Calculated properties

Crystal & Symmetry & System & Theory & Remark & Energy of substitution [eV] \\
\hline
BaCu$_{2}$O$_{2}$ & I4$_{1}$/amd & rhodium substituting for copper, on 1 of 12 sublattice sites & vdW-DF2 & doubtful: it includes the strain energy of another functional's geometry & 1.53 \\
ordered CuIn$_{0.5}$Ga$_{0.5}$Te$_{2}$ & I-42m & silicon substituting for gallium, on 1 of 4 sublattice sites & HSE06 & doubtful: it includes the strain energy of another functional's geometry & 1.94 \\
ThSi2-type YSi$_{2}$ & I4$_{1}$/amd & vanadium substituting for yttrium, on 1 of 10 sublattice sites & SCAN+rVV10 & doubtful: it includes the strain energy of another functional's geometry & 3.30 \\
Pb$_{3}$CdS$_{4}$ & Imm2 & indium substituting for lead (5-fold site), on 1 of 9 sublattice sites & HSE06 & doubtful: it includes the strain energy of another functional's geometry & 0.47 \\
SnTe$_{2}$ & Pa-3 & selenium substituting for tellurium, on 1 of 16 sublattice sites & r2SCAN & - & -0.35 \\
WAl$_{5}$ & P6$_{3}$22 & yttrium substituting for tungsten, on 1 of 8 sublattice sites & PBEsol & doubtful & 1.14 \\
TaCrB$_{4}$ & P6/mmm & copper substituting for chromium, on 1 of 4 sublattice sites & PET-OMat-S (machine-learned potential) & - & 2.11 \\
ZrAuZn$_{2}$ & F-43m & nickel substituting for zinc (next to 4 Au and 4 Zn), on 1 of 16 sublattice sites & r2SCAN & - & -0.10 \\
Ag$_{2}$Sn & P-62m & lead substituting for silver (13-fold site), on 1 of 18 sublattice sites & HSE06 & - & 0.57 \\
CdSiP$_{2}$ & I-42d & antimony substituting for silicon, on 1 of 8 sublattice sites & vdW-DF3-opt2 & doubtful: it includes the strain energy of another functional's geometry & 2.11 \\
MgCd5S4Te2 & Cm & Zn substituting for Cd (site 3 of 5), 1 in 15 & PBEsol & - & -0.23 \\
SrMgPd$_{2}$Ga & I-4m2 & zinc substituting for gallium, on 1 of 5 sublattice sites & MS-B86bl & doubtful: it includes the strain energy of another functional's geometry & 0.47 \\
Ta$_{5}$CN$_{4}$ & P-6m2 & phosphorus substituting for nitrogen (site 2 of 2), on 1 of 16 sublattice sites & r2SCAN & - & 3.04 \\
ZrGeO4 & I41/a & Zn substituting for Zr, 1 in 8 & PET-OMat-S (machine-learned potential) & - & 10.37 \\
Ti2CoCu & Fm-3m & Zn substituting for Cu, 1 in 8 & HSE06 & - & -0.04 \\
Sr$_{2}$Zr$_{3}$O$_{8}$ & C2/m & scandium substituting for zirconium (site 2 of 2), on 1 of 6 sublattice sites & LDA & doubtful: it includes the strain energy of another functional's geometry & 2.62 \\
YIrSn & Pnma & copper substituting for iridium, on 1 of 8 sublattice sites & PET-OMAD-S (machine-learned potential) & - & 0.69 \\
Zr$_{3}$Zn$_{3}$N & Fd-3m & tantalum substituting for zirconium, on 1 of 12 sublattice sites & WC & doubtful: it includes the strain energy of another functional's geometry & 0.82 \\
ordered Mg$_{0.2}$Cd$_{0.8}$Se$_{0.2}$Te$_{0.8}$ & Cm & phosphorus substituting for tellurium (site 3 of 4), on 1 of 12 sublattice sites & PBEsol & - & 1.71 \\
NbW$_{3}$Se$_{8}$ & Imm2 & iron substituting for tungsten (site 1 of 2), on 1 of 6 sublattice sites & HSE06 & doubtful: it includes the strain energy of another functional's geometry & 1.90 \\
ordered In$_{0.125}$Ga$_{0.5}$Al$_{0.375}$As & Pm & tin substituting for aluminum (site 1 of 3), on 1 of 6 sublattice sites & r2SCAN & doubtful & 1.94 \\
Co2NiCuAl4 & P4mm & Fe substituting for Ni, 1 in 4 & PET-OMat-S (machine-learned potential) & - & 0.57 \\
ZrWN$_{2}$ & P-6m2 & oxygen substituting for nitrogen (next to 2 W and 3 Zr), on 1 of 16 sublattice sites & optB88-vdW & doubtful: it includes the strain energy of another functional's geometry & -1.06 \\
Ti4GaSiC2 & P-6m2 & Hg substituting for Ga, 1 in 4 & revTPSS & doubtful: it includes the strain energy of another functional's geometry & 0.86 \\